DFT results

BEEF-vdW on rescaled rev-vdW-DF2 geometries run on inward diffusion of S at the Si-terminated tetragonal WSi2(112) surface, 1.2 S atoms/nm², from its most stable site up to 2.15 Å deep to that 2.15 to 4.3 Å deep (remark: not checked against measurements; metastable, as a structure with a displaced host atom lies over 1 eV lower; a lower route may have been missed; the saddle leads to a state with a displaced host atom; not the effective barrier, as the route passes a lower minimum that would trap the atom) finished: transition-state energy relative to the initial state, excluding zero-point energy = 2.24 eV
rev-vdW-DF2 run on C out-diffusion at Si-terminated Mo3Si(110), 1.5 C nm⁻², initial state: lowest-energy site 2.15–4.3 Å deep, final state: lowest-energy site ≤ 2.15 Å deep (remark: not checked against measurements; not the effective barrier, as the route passes a lower minimum that would trap the atom) finished: transition-state energy relative to the initial state, excluding zero-point energy = 0.34 eV
rev-vdW-DF2 run on fluorine in-diffusion at Rh(100), 10.4 fluorine adatoms per square nanometer (6 per cell), all left on the surface but the most weakly bound, which moves from its best buried site no deeper than 2.15 Å to its best site 2.15 to 4.3 Å deep (remark: not checked against measurements; metastable, as a structure with another adatom moved lies lower; the saddle leads to a state with a displaced host atom; the saddle leads to a state with another adatom moved; not the effective barrier, as the route passes a lower minimum that would trap the atom) finished: transition-state energy relative to the initial state, excluding zero-point energy = 2.64 eV
RPBE on rescaled rev-vdW-DF2 geometries run on outward migration of H at the δ-Ni2Si(100) surface with Ni termination, with b < a < c, the weakest-bound member of an adsorbed layer of H at 9.6 atoms/nm² (5 per cell), the others staying on the surface, from the most stable site 2.15–4.3 Å beneath the surface to the most stable site in the first 2.15 Å beneath it (remark: not checked against measurements; not the effective barrier, as the route passes a lower minimum that would trap the atom) finished: transition-state energy relative to the initial state, excluding zero-point energy = 0.37 eV
RPBE on rescaled rev-vdW-DF2 geometries run on outward diffusion of F at the Al/Co-terminated CoAl(110) surface, the most weakly bound atom of an adsorbed layer of 10.3 F atoms/nm² (7 per cell), with the others left on the surface, from its most stable site 2.15 to 4.3 Å deep to that on the surface (remark: not checked against measurements; the saddle leads to a state with another adatom moved; not the effective barrier, as the route passes a lower minimum that would trap the atom) finished: transition-state energy relative to the initial state, excluding zero-point energy = 0.04 eV
r2SCAN+rVV10 on rescaled rev-vdW-DF2 geometries run on out-diffusion of N toward the Si-terminated hexagonal MoSi2(10-11) surface, N adlayer at 5.6 at./nm² (4 at./cell), only the most weakly held atom starting below the surface, from its energetically preferred site within a depth of 2.15 Å to its preferred surface site (remark: not checked against measurements; the layer reconstructs the surface, and other reconstructions may be lower; metastable, as a structure with another adatom moved lies lower; a whole plane shifted sideways, so it may depend on the slab's size; a lower route may have been missed; the saddle leads to a state with another adatom moved; not the effective barrier, as the route passes a lower minimum that would trap the atom) finished: transition-state energy relative to the initial state, excluding zero-point energy = 0.69 eV
rev-vdW-DF2 run on inward diffusion of F at the Sc-terminated ScSi(010) surface, axes c < a < b, the most weakly bound atom of an adsorbed layer of 5.2 F atoms/nm² (3 per cell), with the others left on the surface, from its most stable site up to 2.15 Å deep to that 2.15 to 4.3 Å deep (remark: not checked against measurements; not the effective barrier, as the route passes a lower minimum that would trap the atom) finished: transition-state energy relative to the initial state, excluding zero-point energy = 0.21 eV
BEEF-vdW on rescaled rev-vdW-DF2 geometries run on C diffusion in Ru toward the stepped (10-15) surface, areal density 1.0 C atoms/nm², from the strongest binding site no more than 2.15 Å below the surface to the strongest one on it (remark: not checked against measurements; a lower route may have been missed; not the effective barrier, as the route passes a lower minimum that would trap the atom) finished: transition-state energy relative to the initial state, excluding zero-point energy = 0.11 eV